Computed values

## strontium-doped HfO2 in the polar Pca2_1 phase, Sr on 3.12% of cation sites with compensating V_O on 1.56% of O sites, (111) film at +1% biaxial strain, one quasi-random Hf31SrO63 cell, uniform polarization reversal with oxygen crossing the cation planes, through Pbcm
r2SCAN+rVV10 results
transition-state cell volume normalised by the number of cation sites: 33.17 Å^3
theoretical electronic band gap (at the transition state): 3.96 eV

## aqueous conversion of [Zn(C4H5NO4)(H2O)3] (octahedral, singlet, ligand bound by 1 amine N and 2 carboxyl O) to [Zn(C4H5NO4)(H2O)2] (square pyramidal, singlet, ligand bound by 1 amine N and 2 carboxyl O), balanced by liquid water; ligand, in any protonation state: L-aspartate
ωB97M-V/SMD//B3LYP-D4 with no outer waters results
remark: not checked against measurements
standard Gibbs energy difference (products − reactants) at 25 °C: 7.9 kJ mol⁻¹

## gaseous Sn(allyl)Me3, name: (allyl)trimethyltin
binary-encounter-Bethe (BEB) theory on Hartree-Fock orbitals with an ωB97M-V threshold results
remark: not checked against measurements
total electron impact ionisation cross-section at 70 eV: 20.3 Å²
total electron impact ionisation cross-section at 100 eV: 19.5 Å²
total electron impact ionisation cross-section at 200 eV: 15.1 Å²
total electron impact ionisation cross-section at 500 eV: 8.67 Å²
total electron impact ionisation cross-section at 1000 eV: 5.21 Å²

## NaCl-type zirconium monoarsenide, r2SCAN structure
DFT-PBEsol results
remark: the lattice has imaginary phonons at 295 K in one or more functionals
⟨v_F⟩: 7.45 ×10⁵ m/s